DFT results

LaAu3Si2 (space group Cmcm) by r2SCAN meta-GGA => total magnetic moment per atom 0.00 μB/atom
Ba2LaCu3O7 (space group Pmmm) by r2SCAN meta-GGA => total magnetic moment per atom 0.00 μB/atom
Ho$_{2}$MgGeO$_{6}$ (space group P2$_{1}$/c) by r2SCAN meta-GGA (remark: 4f moments left out) => total magnetic moment per atom 0.00 μB/atom
Cs2SnTe4 (space group Pnma) by HSE06+D3 => total magnetic moment per atom 0.00 μB/atom
Ag$_{2}$GaBO$_{4}$ (space group I$\bar{4}$) by HSE06 hybrid DFT => total magnetic moment per atom 0.00 μB/atom
TaSe$_{5}$ (space group Cmcm) by rev-vdW-DF2 => total magnetic moment per atom 0.00 μB/atom
GdMgGaO$_{4}$ (space group Pnma) by r2SCAN meta-GGA (remark: the magnetic order is undecided) => total magnetic moment per atom 0.00 μB/atom
Y$_{3}$Ir$_{2}$In$_{3}$ (space group P$\bar{6}$2m) by r2SCAN meta-GGA => total magnetic moment per atom 0.00 μB/atom
Hf$_{3}$Te (space group Pm$\bar{3}$m) by r2SCAN meta-GGA => total magnetic moment per atom 0.00 μB/atom
α-B$_{6}$O by r2SCAN meta-GGA => total magnetic moment per atom 0.00 μB/atom
Cu$_{2}$Cd$_{3}$(PO$_{4}$)$_{4}$ (space group P1) by r2SCAN+U => total magnetic moment per atom 0.00 μB/atom
Pb$_{2}$V$_{3}$O$_{9}$ (space group Cc) by r2SCAN+U => total magnetic moment per atom 0.00 μB/atom
Cs$_{2}$AgNdBr$_{6}$ (space group Fm$\bar{3}$m) by r2SCAN+rVV10 (remark: 4f moments left out) => total magnetic moment per atom 0.00 μB/atom
alpha-BiB$_{3}$O$_{6}$ by HSEsol => total magnetic moment per atom 0.00 μB/atom
Cu$_{2}$CdGeTeSe$_{3}$ (space group Cm) by r2SCAN+rVV10 => total magnetic moment per atom 0.00 μB/atom
CaSb$_{4}$Te$_{7}$ (space group P$\bar{3}$m1) by HSE06+D3 => total magnetic moment per atom 0.00 μB/atom